| Formula | Case | Theory | Remark | Result |
|---|---|---|---|---|
| reaction Si(CH3)(N(CH3)2)* → SiN(CH3)2* + CH3* on Mo(110) | - | harmonic transition-state theory on r2SCAN+rVV10//rev-vdW-DF2 | the same calculation in rev-vdW-DF2 missed its lab check on barriers | log10 of the forward rate constant in s⁻¹ (200 °C) 4.1; log10 of the forward rate constant in s⁻¹ (300 °C) 5.7; log10 of the forward rate constant in s⁻¹ (400 °C) 6.9; log10 of the backward rate constant in s⁻¹ (300 °C, per site at unit coverages) 1.8 |
| reaction Ir(EtCp)(chd)* + O* → Ir(cyclo[CH2CHCHCHCHCH])(EtCp)* + OH* on Ir(111) | chd: 1,3-cyclohexadiene | harmonic transition-state theory on optB88-vdW//rev-vdW-DF2 | the same calculation in rev-vdW-DF2 missed its lab check on barriers | log10 of the forward rate constant in s⁻¹ (200 °C, per site at unit coverages) 1.4; log10 of the forward rate constant in s⁻¹ (300 °C, per site at unit coverages) 3.6; log10 of the forward rate constant in s⁻¹ (400 °C, per site at unit coverages) 5.2; log10 of the backward rate constant in s⁻¹ (300 °C, per site at unit coverages) -15.4 |
| *BH₂OC(CF₃)(CHC(CF₃)(O)) dissociation to *hfac + *BH₂ on Ru(0001) | hfac: hexafluoroacetylacetonate | harmonic transition-state theory on r2SCAN+rVV10//rev-vdW-DF2 | the same calculation in rev-vdW-DF2 missed its lab check on barriers | log10 of the forward rate constant in s⁻¹ (200 °C) 5.4; log10 of the forward rate constant in s⁻¹ (300 °C) 6.7; log10 of the forward rate constant in s⁻¹ (400 °C) 7.7; log10 of the backward rate constant in s⁻¹ (300 °C, per site at unit coverages) 8.4; log10 of the reaction probability per collision from the gas (300 °C) 0.0 |
| CO_ads → C_ads + O_ads on Rh(211) (O precoverage 7.5 nm⁻²) | in-plane cell area 1.07 nm² | harmonic transition-state theory on rev-vdW-DF2 | this method missed its lab check on clean surfaces' barriers; the layer rearranges into a higher form than its reference, and a lower one may exist; the barrier may be too low, as DFT didn't follow the whole path | log10 of the forward rate constant in s⁻¹ (200 °C) -17.8; log10 of the forward rate constant in s⁻¹ (300 °C) -12.6; log10 of the forward rate constant in s⁻¹ (400 °C) -9.0; log10 of the backward rate constant in s⁻¹ (300 °C, per site at unit coverages) 0.4; log10 of the reaction probability per collision from the gas (300 °C, if the layer doesn't block it) -14.4 |
| the reaction SiClF2* → SiF2* + Cl* on Si-terminated tetragonal WSi2(112) | - | harmonic transition-state theory on optB88-vdW//rev-vdW-DF2 | the same calculation in rev-vdW-DF2 missed its lab check on barriers; the saddle has no imaginary mode on a rigid slab; the surface itself rearranges | log10 of the forward rate constant in s⁻¹ (200 °C) 9.3; log10 of the forward rate constant in s⁻¹ (300 °C) 9.8; log10 of the forward rate constant in s⁻¹ (400 °C) 10.2; log10 of the backward rate constant in s⁻¹ (300 °C, per site at unit coverages) 8.4 |
| conversion of Al(N(CH₃)₂)2* and TiF₄* to Al(N(CH₃)₂)2F* and TiF₃* on aluminum-terminated γ-TiAl(110) | - | harmonic transition-state theory on RPBE//rev-vdW-DF2 | - | log10 of the forward rate constant in s⁻¹ (200 °C, per site at unit coverages) 6.5; log10 of the forward rate constant in s⁻¹ (300 °C, per site at unit coverages) 7.6; log10 of the forward rate constant in s⁻¹ (400 °C, per site at unit coverages) 8.4 |
| the reaction CH2OH* → CH2* + OH* on Si-terminated C54-TiSi2(111) | - | harmonic transition-state theory on RPBE//rev-vdW-DF2 | - | log10 of the forward rate constant in s⁻¹ (200 °C) 6.1; log10 of the forward rate constant in s⁻¹ (300 °C) 7.3; log10 of the forward rate constant in s⁻¹ (400 °C) 8.2; log10 of the backward rate constant in s⁻¹ (300 °C, per site at unit coverages) -0.9 |